DFT results

crystal, space group, system, theory, electrical resistivity at 300 K [μΩ·cm]
HfTaB4, P6/mmm, on the lattice of HfZrB4, PBEsol, 8.3